r2SCAN run on Hf3Ru3SiP2 (P-62m) finished: modulus of rigidity = 115 GPa, modulus of elasticity = 295 GPa, Poisson's coefficient ν = 0.29, theoretical density = 11.4 g/cm³, K = 230 GPa, elastic anisotropy index Aᵁ = 0.10